## Hf$_{2}$TaAl (P4/mmm)
r²SCAN results
density of electronic states at ε$_{F}$: 0.90 per eV per atom

## CePdCuGe$_{2}$ (I$\bar{4}$m2)
r²SCAN results
density of electronic states at ε$_{F}$: 0.52 per eV per atom

## Cs3In2I5Br2 (I4/mmm)
r²SCAN+rVV10 results
density of electronic states at ε$_{F}$: 0.15 per eV per atom

## Hf$_{4}$ZrTi$_{3}$ (Pmm2)
r²SCAN results
density of electronic states at ε$_{F}$: 0.94 per eV per atom

## Ca$_{3}$In$_{2}$Ga$_{4}$ (C2/m)
r²SCAN results
density of electronic states at ε$_{F}$: 0.37 per eV per atom

## Lu2Ir2O7 (Fd-3m)
r²SCAN results
density of electronic states at ε$_{F}$: 0.24 per eV per atom

## ScTiPd$_{4}$Al$_{2}$ (P4/mmm)
r²SCAN results
density of electronic states at ε$_{F}$: 0.53 per eV per atom

## Ta$_{5}$GeSi$_{2}$ (I4/mcm)
r²SCAN results
density of electronic states at ε$_{F}$: 0.35 per eV per atom

## Ba$_{2}$ZnInN (P2$_{1}$/m)
r²SCAN+rVV10 results
density of electronic states at ε$_{F}$: 0.48 per eV per atom

## YPtIn$_{2}$ (Cmcm)
r²SCAN results
density of electronic states at ε$_{F}$: 0.36 per eV per atom

## Y$_{2}$Ga$_{3}$Al$_{2}$ (Cmcm)
r²SCAN results
density of electronic states at ε$_{F}$: 0.54 per eV per atom

## BaCo$_{6}$As$_{4}$ (I4/mmm)
r²SCAN results
density of electronic states at ε$_{F}$: 0.43 per eV per atom

## Nb$_{2}$RhTe$_{4}$ (C2/m)
r²SCAN results
density of electronic states at ε$_{F}$: 0.45 per eV per atom

## ZrMnRh$_{4}$Zn$_{2}$ (P4/mmm)
r²SCAN results
density of electronic states at ε$_{F}$: 0.46 per eV per atom

## La2PtGe3 (Fmmm)
r²SCAN results
density of electronic states at ε$_{F}$: 0.53 per eV per atom

## NiCu$_{4}$Zn$_{4}$ (I4/mmm)
r²SCAN results
density of electronic states at ε$_{F}$: 0.34 per eV per atom

## La$_{2}$YFeSn (P4/mmm)
r²SCAN results
density of electronic states at ε$_{F}$: 0.56 per eV per atom

## Cu$_{3}$ZnNi$_{4}$O$_{12}$ (Im$\bar{3}$)
r²SCAN+U results
density of electronic states at ε$_{F}$: 0.18 per eV per atom

## LaMg$_{5}$ (Cmmm)
r²SCAN results
density of electronic states at ε$_{F}$: 0.62 per eV per atom

## HfIr2Cu (P4/mmm)
r²SCAN results
density of electronic states at ε$_{F}$: 0.87 per eV per atom

## VGeSb (P4/nmm)
r²SCAN results
density of electronic states at ε$_{F}$: 0.26 per eV per atom

## Ti5PdPt4 (P4/mmm)
r²SCAN results
density of electronic states at ε$_{F}$: 0.62 per eV per atom

## YRh$_{5}$SnP$_{2}$ (P4/mmm)
r²SCAN results
density of electronic states at ε$_{F}$: 0.29 per eV per atom

## Ta$_{3}$Ni$_{4}$ (I4/mmm)
r²SCAN results
density of electronic states at ε$_{F}$: 0.47 per eV per atom